Calculated properties

crystal & space group & theory & result \\
\hline
Fe$_4$La$_2$Ba$_6$O$_{15}$ & Cc, #9 & r2SCAN+U & d$_{NN}$(Fe–O) 1.85 Å; d$_{NN}$(La–O) 2.38 Å; d$_{NN}$(Ba–O) 2.56 Å \\
CsBiS2 & R-3m & r2SCAN+rVV10 & d$_{NN}$(Bi–S) 2.85 Å; d$_{NN}$(Cs–S) 3.45 Å \\
Ir$_4$Mg$_8$Sr & I4/mmm, #139 & r2SCAN & d$_{NN}$(Mg–Ir) 2.72 Å; d$_{NN}$(Sr–Mg) 3.07 Å \\
Mo3Pt2N & P4132 & r2SCAN & d$_{NN}$(Mo–N) 2.15 Å; NN Pt–Pt separation 2.60 Å \\